Simulation summary

HCHO adsorbed on Ru(0001) precovered with 1.9 (EtCp) per nm², 1.59 nm² cell | RPBE//rev-vdW-DF2 (remark: the same calculation in rev-vdW-DF2 missed its lab check on clean surfaces; the clean surface's cell may differ in width) | adsorption energy penalty vs. the clean surface (positive = weaker binding) 0.34 eV